Computed values

[ωB97X-D3(BJ)] gaseous NCl2Br⁻, doublet, much stretched, anion of: bromodichloroamine: minimum interatomic separation between N and Cl = 1.722 Å, N-Br internuclear distance = 2.744 Å